Computed values

At the r²SCAN level, a Cl dopant on a Se site (site 2 of 2) in Cd3S2Se [#146] (on 1 of 4 sublattice sites) shows a lattice constant a of 7.345 Å, a cell parameter along the c axis of 20.78 Å, an average nearest-neighbor distance at the 4-coordinate dopant site of 2.788 Å and a per-atom volume change ΔV/V_0 of 1.497 %.
According to GGA-PBEsol, Mg6Ni2Ag [C2/m] has a lattice constant a of 7.881 Å, a lattice parameter b of 4.566 Å, a cell parameter along the c axis of 8.490 Å, a density of 4.034 g/cm^3, an average distance from each atom to its closest neighbor of 2.678 Å and a mean separation ⟨d⟩ between magnesium and its 14 closest neighbors of 3.002 Å.
At the r²SCAN level, Pd3Pt3Rh [#148] shows a lattice constant a of 7.308 Å, a cell parameter along the c axis of 13.51 Å, a density of 16.06 g/cm^3, an average distance from each atom to its closest neighbor of 2.725 Å and a minimum distance between any two atoms of 2.720 Å.
At the r²SCAN level, a Ca dopant on a Ba site (site 3 of 3) in Ba4O9Ta2 [#176] (on 1 of 8 sublattice sites) shows a lattice constant a of 6.009 Å, a cell parameter along the c axis of 16.58 Å, an average nearest-neighbor distance at the 6-coordinate dopant site of 2.426 Å and a per-atom volume change ΔV/V_0 of -2.502 %.
At the r²SCAN level, Zn substituting for Cu in CaYCuTe3 [Cmcm] (1 in 6) shows a lattice constant a of 4.245 Å, a lattice parameter b of 14.27 Å, a cell parameter along the c axis of 11.41 Å, an average nearest-neighbor distance at the 4-coordinate dopant site of 2.650 Å and a per-atom volume change ΔV/V_0 of 0.474 %.
At the r²SCAN level, NiSi3Sr2 [#25] shows a lattice constant a of 3.949 Å, a lattice parameter b of 4.719 Å and a cell parameter along the c axis of 7.136 Å.
According to GGA-PBEsol, a Mn dopant on a Fe site in L12 Fe3Ga (on 1 of 24 sublattice sites) has a lattice constant a of 3.598 Å, an average nearest-neighbor distance at the 12-coordinate dopant site of 2.552 Å and a per-atom volume change ΔV/V_0 of -0.067 %.
According to r²SCAN, Ru2CoNi3Al6 [P3m1] has a lattice constant a of 4.101 Å and a cell parameter along the c axis of 10.07 Å.
At the r²SCAN level, AgW4 [#87] shows a lattice constant a of 7.117 Å and a cell parameter along the c axis of 3.193 Å.
According to r²SCAN, Ga2InP2Sb [#8] has a lattice constant a of 13.57 Å, a lattice parameter b of 4.117 Å and a cell parameter along the c axis of 5.840 Å.
At the GGA-PBEsol level, CCo4Fe2Ge2 [#139] shows a lattice constant a of 5.037 Å, a cell parameter along the c axis of 7.254 Å, a density of 9.109 g/cm^3, an average distance from each atom to its closest neighbor of 1.991 Å and a minimum distance between any two atoms of 1.839 Å.
At the r²SCAN level, Se substituting for Si in Mg2SiO4 [P-3m1] (1 in 6) shows a lattice constant a of 5.954 Å, a cell parameter along the c axis of 4.837 Å, an average nearest-neighbor distance at the 4-coordinate dopant site of 1.872 Å and a per-atom volume change ΔV/V_0 of 2.234 %.
At the r²SCAN level, a Zr dopant on a vanadium site in C2MoTa2V [#156] (on 1 of 4 sublattice sites) shows a lattice constant a of 3.071 Å, a cell parameter along the c axis of 9.632 Å, an average nearest-neighbor distance at the 3-coordinate dopant site of 2.219 Å and a per-atom volume change ΔV/V_0 of 2.878 %.
At the r²SCAN level, TaRh2 [Cmmm] shows a lattice constant a of 3.917 Å, a lattice parameter b of 12.01 Å, a cell parameter along the c axis of 3.813 Å, a density of 14.32 g/cm^3, an average distance from each atom to its closest neighbor of 2.691 Å and a minimum distance between any two atoms of 2.658 Å.
At the r²SCAN level, Ba2LaO6Ta [#148] shows a lattice constant a of 6.156 Å and a cell parameter along the c axis of 14.80 Å.
According to r²SCAN, Se substituting for P in CaZn2P2 [P-3m1] (1 in 12) has a lattice constant a of 4.063 Å, a cell parameter along the c axis of 6.769 Å, an average nearest-neighbor distance at the 4-coordinate dopant site of 2.667 Å and a per-atom volume change ΔV/V_0 of 1.668 %.
At the HSE level, a Ga dopant on a B site (next to 1 As and 3 P) in Al3As2B3P4 [#8] (on 1 of 6 sublattice sites) shows a lattice constant a of 19.04 Å, a lattice parameter b of 3.628 Å, a cell parameter along the c axis of 6.331 Å, an average nearest-neighbor distance at the 4-coordinate dopant site of 2.377 Å and a per-atom volume change ΔV/V_0 of 4.086 %.
At the r²SCAN level, B substituting for C (next to 3 Mo and 3 Ti) in Ti2MoC2Si [P-6m2] (1 in 16) shows a lattice constant a of 3.079 Å, a cell parameter along the c axis of 17.42 Å, an average nearest-neighbor distance at the 6-coordinate dopant site of 2.182 Å and a per-atom volume change ΔV/V_0 of 0.290 %.
According to r²SCAN, GaPdY2 [#123] has a lattice constant a of 3.530 Å, a cell parameter along the c axis of 7.099 Å, a density of 6.643 g/cm^3, an average distance from each atom to its closest neighbor of 3.048 Å and a minimum distance between any two atoms of 3.033 Å.
According to r²SCAN, an As dopant on a S site (site 2 of 4) in Cd8S4SeTe3 [#6] (on 1 of 8 sublattice sites) has a lattice constant a of 10.50 Å, a lattice parameter b of 4.270 Å, a cell parameter along the c axis of 10.50 Å, an average nearest-neighbor distance at the 4-coordinate dopant site of 2.585 Å and a per-atom volume change ΔV/V_0 of 0.280 %.
At the r²SCAN level, an As dopant on a Se site (next to 1 Cu, 2 Mn and 1 Rh) in CuMnRhSe4 [#74] (on 1 of 16 sublattice sites) (remark: not the ground state) shows a lattice constant a of 7.227 Å, a lattice parameter b of 7.403 Å, a cell parameter along the c axis of 10.31 Å, an average nearest-neighbor distance at the 4-coordinate dopant site of 2.453 Å and a per-atom volume change ΔV/V_0 of -0.482 %.
According to r²SCAN, CuLaPdSn2 [#11] has a lattice constant a of 4.551 Å, a lattice parameter b of 4.507 Å, a cell parameter along the c axis of 10.79 Å, a density of 8.201 g/cm^3, an average distance from each atom to its closest neighbor of 2.749 Å and a β (conventional cell) of 91.09 °.
According to r²SCAN, C6Hf3NbTa2 [#164] has a lattice constant a of 3.211 Å and a cell parameter along the c axis of 15.79 Å.
According to GGA-PBEsol, RhCo3Ni2 [P3m1] has a lattice constant a of 2.526 Å, a cell parameter along the c axis of 12.05 Å, a density of 9.897 g/cm^3, an average distance from each atom to its closest neighbor of 2.453 Å and a minimum distance between any two atoms of 2.431 Å.